Calculations on Zr<sub>3</sub>NbC<sub>2</sub>N<sub>2</sub> (R-3m, #166) with PBEsol yield an average DOS within approximately ±0.4 eV of the Fermi level of 0.307 states/eV per atom.
With r2SCAN, we obtain for neutral antisite Mo on the Se sublattice (Mo<sub>Se</sub>) (next to 2 Mo and 1 W) in a sheet of WMoVSe<sub>6</sub> (27-atom simulation cell, with respect to the elemental phases) (remark: doubtful) a defect formation energy of 4.15 eV.